| Compound | Symmetry | Case | Theory | Remark | Result |
|---|---|---|---|---|---|
| monoclinic MgSr5O6 | C2/m | +2% equibiaxial strain in (100) | rigid-ion Morse (force field) | - | volume 16 Å³/atom |
| rhombohedral Sn2HfTe6 | R-3 | at 2 GPa | DFT-LDA | - | average DOS within approximately ±0.2 eV of the Fermi level 0.718 states/eV per atom |
| CsRb3H4Se4 | P1 | - | WC | - | calculated band-gap energy 2.5 eV |
| hexagonal GaPt2Hf | P63/mmc | -0.75% equibiaxial strain in (11-20) | SCAN | - | average DOS within approximately ±0.2 eV of the Fermi level 0.372 states/eV per atom |
| triclinic As2OSeS | P1 | - | r2SCAN+D3(BJ) | - | formation enthalpy -0.5 eV/atom |
| orthorhombic GaScMgS4 | Imma | - | PET-OMAD-S (machine-learned potential) | - | formation enthalpy -1.4 eV/atom |
| orthorhombic B3P2Sb | Imm2 | - | r2SCAN meta-GGA | - | bulk modulus K 144 GPa |
| monoclinic Rb5HBr3F | Cm | in the unit cell of Cs5HBr3F | RS-DDH | - | calculated band-gap energy 5.7 eV |
| CuHg2GaTe4 | I-42m | - | DFT-LDA | - | Hill shear modulus 19.84 GPa; Hill Young's modulus EH 52.86 GPa; elastic stiffness coefficient c11 67.97 GPa; elastic stiffness coefficient c12 43.94 GPa; elastic stiffness coefficient c13 44.71 GPa; elastic stiffness coefficient c33 70.19 GPa |
| cubic IrPbLiH6 | F-43m | - | GGA-PBEsol | - | frequency of the lowest Γ-point optical mode (negative values denote imaginary frequencies) 54.92 cm^-1; mean electronic dielectric constant ε∞ 6.120; directionally averaged long-wavelength refractive index 2.474; birefringence n∥ − n⊥ relative to the optic axis 0.000 |
| KBrCl2 | R-3m | on the lattice of RbBrCl2 | HISS | without LO-TO splitting | top zone-centre optical mode 289 cm^-1 |
| triclinic V5NbHf2S12 | P1 | +3.6% equibiaxial strain in (001) | GGA-PBEsol | - | frequency of the lowest Γ-point optical mode (negative values denote imaginary frequencies) 59.15 cm^-1 |